Simulation summary

crystal  system  theory  remark  quadrupole coupling C_Q of ¹⁷O [MHz]
amorphous InGaZnO4 of low density (4.75 g/cm³)  O atom (bonded to 3 In and 1 Zn; 3.35 Å from the defect) at interstitial H (charge -1; as a hydroxyl; nearest metals In at 2.7 Å, In at 2.8 Å, In at 2.8 Å, Ga at 2.8 Å and Ga at 2.9 Å)  LAK on r²SCAN geometries  such values missed their lab check; a learned potential made the glass; it may ionize in a larger cell; metals trap two of the electrons, and in HSE06 such forms are almost never as stable as charge +1; includes a lasting rearrangement of the glass; the sign means little, as η is near 1  1.62